* NiVGe (space group Pnma): DFT-r2SCAN G 86 GPa, Young's modulus E 218 GPa
* Fe8O9 (space group P-1): r2SCAN+U volume 10.5 Å^3/atom
* CsTlO2 (space group R-3m), (10-14) surface, against: GaAs: r2SCAN+rVV10 ionization energy (IE) calculated with a semilocal XC functional 3.98 eV, χ (semilocal DFT) 2.56 eV
* tetravanadium heptoxide (V4O7) (space group P-1): r2SCAN+U formation energy of a surface O vacancy 3.36 eV
* Ruddlesden-Popper Ba2ZrO4 (space group I4/mmm): DFT-r2SCAN formation energy of a surface O vacancy 5.89 eV
* NiTbGe2 (space group Cmcm): DFT-r2SCAN bulk modulus B 111 GPa
* Ta2Se (space group P4/nmm): r2SCAN+D4 bulk modulus B 79 GPa
* Lu2TiO5 (space group Pnma): DFT-r2SCAN ΔEf -3.70 eV/atom
* ordered Sn0.75Ge0.25 (space group P-4m2): DFT-r2SCAN calculated density 5.55 g/cm3, decomposition energy (negative if stable) 40 meV per atom, cohesive energy 3.38 eV/atom, DOS at the Fermi level 0.04 per eV per atom
* zirconium trisulfide (ZrS3) (space group P2_1/m): optB86b-vdW energy barrier for interlayer sliding 2.49 meV/Å²
* Sc2O2S (space group P63/mmc): DD-RSH-CAM theoretical DD-RSH-CAM band gap 3.81 eV
* luzonite-type In0.25Ga0.75N: TASK theoretical Eg,dir^TASK − Eg,fund^TASK 0.00 eV